Computed values

| Crystal | Method | Ramsey time T2* [µs] |
|---|---|---|
| NV⁻ in 3C-SiC at (+1, +1, 0)% strain, 2.4% ¹³C and 1.05% ²⁹Si | r2SCAN hyperfine tensors in a cluster-correlation expansion (single nuclei) | 1.05 |